Computed values

Bi6 O12 Te1 (space group R-3, #148), P_O (next to 1 Te), on 1 of 24 sublattice sites by HSE06 => lattice parameter c 9.435 Å, mean dopant–nearest-neighbour distance 2.463 Å, relative change in volume per atom 4.405 %
Ag6InAl (space group P4/mmm), Pt substituting for Ag (next to 8 Ag, 2 Al and 2 In), 1 in 24 by r2SCAN => lattice parameter c 8.134 Å, ⟨d_NN⟩ (dopant site, 12-fold coordination) 2.885 Å, relative change in volume per atom -0.399 %
O11 Sr1 Ta4 (space group P6322, #182), P_O (site 2 of 3), on 1 of 22 sublattice sites by HSE06 => lattice parameter c 12.28 Å, ⟨d_NN⟩ (dopant site, 2-fold coordination) 2.422 Å, relative change in volume per atom 3.983 %
Os2 Yb1 (space group P63/mmc, #194), Lu_Yb, on 1 of 12 sublattice sites by r2SCAN (remark: doubtful) => lattice parameter c 8.693 Å
ZrO2 (space group P42/nmc), Ag substituting for Zr, 12.5% Ag by r2SCAN => lattice parameter c 5.255 Å, ⟨d_NN⟩ (dopant site, 4-fold coordination) 2.081 Å, relative change in volume per atom 1.455 %
ZrGeO4 (zirconium germanate) (space group I41/a, #88), Te_Ge, on 1 of 4 sublattice sites by r2SCAN => lattice parameter c 10.57 Å, ⟨d_NN⟩ (dopant site, 4-fold coordination) 2.019 Å, relative change in volume per atom 4.465 %
corundum-type indium sulphide, Nb_In, on 1 of 12 sublattice sites by r2SCAN (remark: doubtful: two programs disagree under PBEsol) => lattice parameter c 17.67 Å
La1 P1 Pd1 (space group P63/mmc, #194) by r2SCAN (remark: doubtful: the k-mesh, or the interpolation on it, may be too coarse) => lattice parameter c 7.991 Å [experiment: a = 4.269, c = 7.909 Å (Ni2In type)]
K2PdHg2Cl8 (space group C2/m) by HSE06 (remark: doubtful: two programs disagree under PBEsol) => lattice parameter c 10.12 Å
O1-nickel dioxide, Sn_Ni, on 1 of 9 sublattice sites by r²SCAN+D3(BJ) (remark: doubtful) => lattice parameter c 4.465 Å
2H-YCuO2 (space group P63/mmc, #194), Ta_Y, on 1 of 8 sublattice sites by r2SCAN (remark: doubtful) => lattice parameter c 11.15 Å
infinite-layer SrCuO2, Rh_Sr, on 1 of 8 sublattice sites by r2SCAN => lattice parameter c 3.403 Å, ⟨d_NN⟩ (dopant site, 8-fold coordination) 2.363 Å, relative change in volume per atom -2.074 %
alpha-quartz silicon dioxide, Nb_Si, on 1 of 9 sublattice sites by HSE06 => lattice parameter c 5.427 Å, ⟨d_NN⟩ (dopant site, 4-fold coordination) 1.904 Å, relative change in volume per atom 7.573 %
Al1 Ge2 Pb1 Ti4 (space group P2/m, #10) by r2SCAN (remark: doubtful) => lattice parameter c 7.404 Å
CaAu5Ga2 (space group Immm) by r2SCAN (remark: doubtful) => lattice parameter c 10.72 Å
Ta2W2MoN5 (space group P-6m2) by r2SCAN (remark: doubtful: the cell's symmetry or starting geometry may have kept it from a lower structure) => lattice parameter c 14.40 Å